DFT results

According to MACE-MPA-0+D3(BJ) (machine-learned potential), rhombohedral Li1 N1 Se1 Th1 in R3̄m (+2.25% shear strain between [11-20] and [1-100]) has a total energy per atom referenced to zero strain of 1.325 meV/atom and a τ of 1.005 GPa.
According to PBEsol+D3, InAlBP3 in Cm (+1.2% uniaxial strain along [010]) has a total energy per atom referenced to zero strain of 1.143 meV/atom and a uniaxial normal stress (compression negative) of 1.627 GPa.
At the vdW-DF2 level, B20 CoSi in P2₁3 (+3% uniaxial strain along [111]) shows a total energy per atom referenced to zero strain of 7.105 meV/atom and a uniaxial normal stress (compression negative) of 6.477 GPa.
According to optPBE-vdW, tetragonal Au1 I4 Rb5 in I4/mmm (+1.5% biaxial strain in the (001) plane, other dimensions held) has a total energy per atom referenced to zero strain of 1.987 meV/atom and a mean in-plane stress σ∥ (positive = tensile) of 0.421 GPa.
According to MACE-MPA-0 (machine-learned potential), scheelite-type CaMoO4 in I41/a (+2% biaxial strain in the (001) plane) has a total energy per atom referenced to zero strain of 4.324 meV/atom and a mean in-plane stress σ∥ (positive = tensile) of 2.377 GPa.
At the DFT-r2SCAN level, Si5C3Ge2 in I-4m2 (+1.6% biaxial strain in the (001) plane, other dimensions held) (remark: doubtful) shows a total energy per atom referenced to zero strain of 6.550 meV/atom.
According to r²SCAN+D4, zinc-blende CdTe in F-43m (+1.5% uniaxial strain along [110]) has a total energy per atom referenced to zero strain of 0.942 meV/atom and a uniaxial normal stress (compression negative) of 0.577 GPa.
At the MACE-MPA-0 (machine-learned potential) level, tetragonal Ag2 Zn1 in I4/mmm (+1.2% biaxial strain in the (100) plane) (remark: doubtful: it relaxed to a cell whose proportions differ from the given one's by over 8%) shows a total energy per atom referenced to zero strain of 1.233 meV/atom and a mean in-plane stress σ∥ (positive = tensile) of 0.937 GPa.
At the GFN1-xTB (tight binding) level, orthorhombic Al1 As3 Ga3 P1 in Pmm2 (+1.5% biaxial strain in the (001) plane, other dimensions held) shows a total energy per atom referenced to zero strain of 4.012 meV/atom and a mean in-plane stress σ∥ (positive = tensile) of 1.840 GPa.
According to optB86b-vdW, rhombohedral C1 Mg1 N2 in R3̄m (+1% biaxial strain in the (11-20) plane) has a total energy per atom referenced to zero strain of 1.879 meV/atom and a mean in-plane stress σ∥ (positive = tensile) of 2.869 GPa.
According to HISS, Cu3AsS4 in P-43m (-2% uniaxial strain along [110]) has a total energy per atom referenced to zero strain of 2.256 meV/atom and a uniaxial normal stress (compression negative) of -1.989 GPa.
According to DFT-PBEsol, γ-Ge3N4 in Fd-3m (+1.5% uniaxial strain along [111]) has a total energy per atom referenced to zero strain of 3.490 meV/atom and a uniaxial normal stress (compression negative) of 7.443 GPa.
According to PET-MAD-S 1.6 (machine-learned potential), beta-TaNO in P2₁/c (-1% biaxial strain in the (001) plane) has a total energy per atom referenced to zero strain of 3.983 meV/atom and a mean in-plane stress σ∥ (positive = tensile) of -5.955 GPa.
According to r²SCAN+D3(BJ), CuAu-type CuInS₂ (-1% biaxial strain in the (001) plane) has a total energy per atom referenced to zero strain of 1.204 meV/atom and a mean in-plane stress σ∥ (positive = tensile) of -0.811 GPa.
At the r²SCAN+rVV10 level, orthorhombic Al4 As3 Sb1 in Pmm2 (+0.5% biaxial strain in the (001) plane) shows a total energy per atom referenced to zero strain of 0.392 meV/atom and a mean in-plane stress σ∥ (positive = tensile) of 0.540 GPa.
At the CHGNet 0.3.0 (machine-learned potential) level, Ti4Cr in I4/m (+3% biaxial strain in the (001) plane) shows a total energy per atom referenced to zero strain of 7.092 meV/atom and a mean in-plane stress σ∥ (positive = tensile) of 2.314 GPa.
According to DFT-r2SCAN, orthorhombic Ag1 Cl3 Na2 in Immm (+2% biaxial strain in the (001) plane, other dimensions held) has a total energy per atom referenced to zero strain of 3.874 meV/atom and a mean in-plane stress σ∥ (positive = tensile) of 1.362 GPa.
According to SevenNet-l3i5 (machine-learned potential), monoclinic Bi1 F1 O2 Pb1 in P2₁/m (+0.75% uniaxial strain along [001]) has a total energy per atom referenced to zero strain of 0.118 meV/atom and a uniaxial normal stress (compression negative) of 0.252 GPa.
At the PBEsol+D3(BJ) level, AlB2N3 in I-4m2 (+2.25% biaxial strain in the (110) plane) shows a total energy per atom referenced to zero strain of 12.61 meV/atom and a mean in-plane stress σ∥ (positive = tensile) of 12.11 GPa.
At the DFT-PBEsol level, monoclinic K2 O5 S2 in P2₁/m (-2.25% biaxial strain in the (001) plane, other dimensions held) shows a total energy per atom referenced to zero strain of 3.824 meV/atom and a mean in-plane stress σ∥ (positive = tensile) of -1.648 GPa.
At the r²SCAN+D4 level, InGaAl4N3P3 in Cm (+1.5% uniaxial strain along [100]) shows a total energy per atom referenced to zero strain of 1.891 meV/atom and a uniaxial normal stress (compression negative) of 2.590 GPa.
At the r²SCAN+D3(BJ) level, orthorhombic Sb₂S₃ (+4.5% biaxial strain in the (001) plane, other dimensions held) shows a total energy per atom referenced to zero strain of 22.31 meV/atom and a mean in-plane stress σ∥ (positive = tensile) of 2.875 GPa.
According to r²SCAN+D3(BJ), ZnAsS3 in C2/m (+1% biaxial strain in the (001) plane) has a total energy per atom referenced to zero strain of 1.943 meV/atom and a mean in-plane stress σ∥ (positive = tensile) of 1.484 GPa.
According to DFT-r2SCAN, orthorhombic Al4 As1 P2 Sb1 in Amm2 (+1.5% biaxial strain in the (001) plane, other dimensions held) has a total energy per atom referenced to zero strain of 5.415 meV/atom and a mean in-plane stress σ∥ (positive = tensile) of 2.432 GPa.